tetragonal ZnNi$_2$MnN (space group P4/mmm) by r2SCAN → formation energy from the elements -0.3 eV/atom
tetragonal Be$_2$SeS (space group I-42d) by HSE06 → formation energy from the elements -1.1 eV/atom
orthorhombic MgSb$_2$S$_4$ (space group Pnma) by HSE06 → formation energy from the elements -0.6 eV/atom
cubic ZrSc$_3$N$_3$ (space group I-43m) by r2SCAN → formation energy from the elements -1.8 eV/atom
trigonal TlCdHgNbZr$_4$B$_8$ (space group P3m1) by r2SCAN → formation energy from the elements -0.8 eV/atom
monoclinic Ti$_2$ZrSrBaO$_8$ (space group C2) by r2SCAN → formation energy from the elements -3.4 eV/atom
hexagonal Ta$_4$CN$_3$ (space group P6$_3$/mmc) by PBEsol → formation energy from the elements -1.1 eV/atom
orthorhombic Ni$_{11}$Zr$_{36}$N$_{12}$I (space group Pmm2) by r2SCAN → formation energy from the elements -1.0 eV/atom
Hf4CN (space group P-3m1) by r2SCAN → formation energy from the elements -1.0 eV/atom
tetragonal Pt$_2$PdCo$_3$ (space group P4/mmm) by r2SCAN → formation energy from the elements -0.1 eV/atom
cubic TaCoPb$_2$O$_6$ (space group Fm-3m) by r2SCAN → formation energy from the elements -1.9 eV/atom
Sc4SbAs3 (space group Pm-3m) by r²SCAN+rVV10 → formation energy from the elements -1.4 eV/atom
Ni6VO8 (space group Fm-3m) by r²SCAN+U → formation energy from the elements -1.4 eV/atom
orthorhombic PdTlO$_2$ (space group Imma) by PBEsol → formation energy from the elements -0.6 eV/atom
orthorhombic PbSr$_6$GeO$_2$ (space group Cmcm) by r2SCAN → formation energy from the elements -1.6 eV/atom
cubic Sc$_5$La$_3$O$_{12}$ (space group Ia-3d) by HSE06 → formation energy from the elements -3.6 eV/atom
hexagonal CoNbSi (space group P-62m) by r2SCAN → formation energy from the elements -0.6 eV/atom
trigonal Ta$_3$Lu$_2$Ba$_6$TlO$_{18}$ (space group P-3) by r2SCAN → formation energy from the elements -3.2 eV/atom
triclinic Be$_{16}$Mg$_7$N$_{15}$ (space group P-1) by SCAN → formation energy from the elements -1.2 eV/atom
Th2GeC (space group R-3m) by r2SCAN → formation energy from the elements -0.6 eV/atom
hexagonal La$_3$WO$_9$B (space group P6$_3$) by r2SCAN → formation energy from the elements -3.3 eV/atom
tetragonal TlS$_2$ (space group I4/mcm) by r²SCAN+rVV10 → formation energy from the elements -0.2 eV/atom
orthorhombic RuDySi$_2$ (space group Cmcm) by PBEsol → formation energy from the elements -0.8 eV/atom
Ca10CoCr9O40 (space group I-4m2) by r²SCAN+U → formation energy from the elements -2.3 eV/atom